Simulation summary

When Zr(BO<sub>3</sub>)F (P2<sub>1</sub>/m) is calculated with DFT-HSE06, the calculated minimum direct band gap is 5.69 eV and the density ρ is 3.46 g/cc.